Simulation summary

tetragonal BiZn2Sr2SbF2 in No. 99, fixed Ba2Zn2BiSbF2 cell | PET-MAD-S 1.6 (machine-learned potential) (remark: without LO-TO splitting) | top optical phonon: 231 cm⁻¹
monoclinic SnZnLiNaSe4 in No. 7, fixed NaLiZnGeSe4 cell | DFT (r2SCAN) (remark: without LO-TO splitting) | top optical phonon: 365 cm⁻¹
rhombohedral NiTiSi4 in No. 166, uniaxially strained by -0.75% along [11-20] | PET-OMat-S (machine-learned potential) (remark: without LO-TO splitting) | top optical phonon: 395 cm⁻¹
hexagonal ZrHfSbN in No. 187 | DFT-PBEsol (remark: without LO-TO splitting) | top optical phonon: 499 cm⁻¹
Ba2AuAs in Fm-3m, on the lattice of Ba2AuSb | PET-OMat-S (machine-learned potential) (remark: without LO-TO splitting) | top optical phonon: 76 cm⁻¹
tetragonal MgBaSb in No. 139 | hybrid DFT (HSE06) (remark: without LO-TO splitting) | top optical phonon: 215 cm⁻¹
rhombohedral SnNiF6 in No. 148 | DFT (r2SCAN) (remark: without LO-TO splitting) | top optical phonon: 612 cm⁻¹
monoclinic AlCsSe3 in No. 9, +1.6% (001) biaxial strain, out-of-plane dimension fixed | DFT-PBEsol (remark: without LO-TO splitting) | top optical phonon: 394 cm⁻¹
rhombohedral ordered HgS0.25Te0.75 in No. 160, fixed Cd4STe3 cell | PET-OMAD-S (machine-learned potential) (remark: without LO-TO splitting) | top optical phonon: 245 cm⁻¹
cubic AlCuAgIr in No. 216 | HISS (remark: without LO-TO splitting) | top optical phonon: 280 cm⁻¹
tetragonal Zn2Cu2La in No. 139 | hybrid DFT (HSE06) (remark: without LO-TO splitting) | top optical phonon: 176 cm⁻¹
RbK2H2F in I4/mmm, +1.5% biaxial strain in the (001) plane, other dimensions held | DFT (r2SCAN) (remark: without LO-TO splitting) | top optical phonon: 759 cm⁻¹
MgZnGeS4 in I-4, +1.2% uniaxial strain along [110] | DFT-PBEsol (remark: without LO-TO splitting) | top optical phonon: 381 cm⁻¹
rhombohedral In4NAs2Sb in No. 160 | DFT-PBEsol (remark: without LO-TO splitting) | top optical phonon: 496 cm⁻¹
monoclinic Sc3Na2RbTe6 in No. 8 | HSE12 (remark: without LO-TO splitting) | top optical phonon: 259 cm⁻¹
MgAg2SnSe4 in I-4 | DFT-PBEsol (remark: without LO-TO splitting) | top optical phonon: 273 cm⁻¹